- amorphous In-Ga-Zn oxide (In:Ga:Zn = 3:2:1), O atom (bonded to 3 In and 1 Ga; 3.89 Å from the defect) at interstitial H (charge -1; as H on metal; nearest metals In at 1.9 Å, In at 1.9 Å, Zn at 2.7 Å, In at 3.2 Å and In at 3.3 Å): LAK on r²SCAN geometries (remark: such values missed their lab check; a learned potential made the glass; usually not the lowest form at this charge) quadrupole coupling C_Q of ¹⁷O -1.20 MHz